Compound; Symmetry; experimental value; Method; Result
tetragonal Cu2LiO4Y; P4/mmm; -; DFT-r2SCAN; "largest atom-resolved magnetic moment 0.48 μ_B; magnetization 0.00 T; magnetic energy difference ΔE = E_other − EFM (lowest-energy other order) -42 meV per magnetic atom"
Li2WO3(TeO3); R3; -; DFT-r2SCAN; ΔHf -1.97 eV/atom
gersdorffite-P213 (nickel arsenide sulfide); -; -; r²SCAN, from the optical spectrum; plasma frequency ωp of the free electrons 2.98 eV
tetragonal Na2Se4TaTl; I-42m; -; r²SCAN+rVV10; ΔHf -0.99 eV/atom
triclinic BrMoTe; P-1; -; derived from a calculation of effective masses (r²SCAN on HSE06+D3's structure, without spin-orbit coupling); ⟨mh*⟩ parallel to the layers (r²SCAN) 1.21 m_e
rock-salt calcium monotelluride; -; -; r²SCAN, averaged at 300 K; average hole effective mass 0.611 m_e
tetragonal CaPPd5; P4/mmm; -; phonons alone in PBEsol, at 300 K; electron mean free path λ (300 K) 23.0 nm
orthorhombic ordered Mg0.25Zn0.75O; Pmn2_1; -; r²SCAN+rVV10; ΔHf -1.98 eV/atom
orthorhombic Au2NbRbS4; I222; -; r²SCAN+rVV10; ΔHf -0.78 eV/atom
monoclinic nitrate of soda (NaNO3); Cc; NaNO3 (R-3c): formation enthalpy = -467.9 kJ/mol (298 K); DFT-PBEsol; ΔHf -1.02 eV/atom
GaAlBr4; I-42m; -; DFT-HSE06; computed direct gap Eg^dir 4.49 eV
half-Heusler PtSnTh; -; -; DFT-HSE06; computed bandgap 1.06 eV
NaLi(NO3)2; R-3; -; DFT-r2SCAN; computed bandgap 3.64 eV
orthorhombic BrScTe; Pmmn; -; DFT-HSE06; computed bandgap 1.29 eV
1T-Nb2CS2; P-3m1; -; r²SCAN+rVV10; ΔHf -1.05 eV/atom
orthorhombic BaCuLuSe3; Cmcm; -; DFT-PBE; "hole DOS mass 0.779 m_e; energy separation to the next band at the valence band maximum 0.08 eV"